Calculated properties

SrSeBr in #64 / r2SCAN+rVV10 / Sr-4d N(EF) per eV per Sr atom: 0.027 / Se-4p N(EF) per eV per Se atom: 0.45 / Br-4p N(EF) per eV per Br atom: 0.004
intermetallic Ce2Co15Al2 in #166 / r²SCAN / Ce-5d N(EF) per eV per Ce atom: 0.39 / Ce-4f N(EF) per eV per Ce atom: 1.38 / Co-3d N(EF) per eV per Co atom: 0.57 / Al-3p N(EF) per eV per Al atom: 0.26
La3Co2Ga2N3 in I4/mmm / r²SCAN / La-5d N(EF) per eV per La atom: 0.27 / La-4f N(EF) per eV per La atom: 0.049 / Co-3d N(EF) per eV per Co atom: 0.98 / Ga-4s N(EF) per eV per Ga atom: 0.022 / Ga-4p N(EF) per eV per Ga atom: 0.18 / N-2p N(EF) per eV per N atom: 0.13
scandium iron germanide (ScFeGe) in #62 / r²SCAN / Sc-3d N(EF) per eV per Sc atom: 0.63 / Fe-3d N(EF) per eV per Fe atom: 0.90 / Ge-4s N(EF) per eV per Ge atom: 0.010 / Ge-4p N(EF) per eV per Ge atom: 0.23
La4SeS3 in #221 / r2SCAN+rVV10 / La-5d N(EF) per eV per La atom: 0.83 / La-4f N(EF) per eV per La atom: 0.21 / Se-4p N(EF) per eV per Se atom: 0.063 / S-3p N(EF) per eV per S atom: 0.063
Mg2Ni3In3 in P63/mcm / r²SCAN / Ni-3d N(EF) per eV per Ni atom: 0.39 / In-5s N(EF) per eV per In atom: 0.051 / In-5p N(EF) per eV per In atom: 0.26
intermetallic MoNiPd4 in #10 / r²SCAN / Mo-4d N(EF) per eV per Mo atom: 1.32 / Ni-3d N(EF) per eV per Ni atom: 1.02 / Pd-4d N(EF) per eV per Pd atom: 0.51
Pr8C8Cl5 in #14 / r²SCAN / Pr-5d N(EF) per eV per Pr atom: 0.42 / C-2p N(EF) per eV per C atom: 0.19 / Cl-3p N(EF) per eV per Cl atom: 0.023
intermetallic Ni4Zn3Ga2 in #12 / r²SCAN / Ni-3d N(EF) per eV per Ni atom: 0.45 / Zn-3d N(EF) per eV per Zn atom: 0.010 / Ga-4s N(EF) per eV per Ga atom: 0.046 / Ga-4p N(EF) per eV per Ga atom: 0.35
Mg8GaAl2 in Immm / r²SCAN / Ga-4s N(EF) per eV per Ga atom: 0.057 / Ga-4p N(EF) per eV per Ga atom: 0.43 / Al-3p N(EF) per eV per Al atom: 0.47
intermetallic HfPdGa5 in #123 / r²SCAN / Hf-5d N(EF) per eV per Hf atom: 0.54 / Pd-4d N(EF) per eV per Pd atom: 0.14 / Ga-4s N(EF) per eV per Ga atom: 0.076 / Ga-4p N(EF) per eV per Ga atom: 0.20
TaPd6Ga in P4/mmm / r²SCAN / Ta-5d N(EF) per eV per Ta atom: 0.20 / Pd-4d N(EF) per eV per Pd atom: 0.058 / Ga-4s N(EF) per eV per Ga atom: 0.021 / Ga-4p N(EF) per eV per Ga atom: 0.28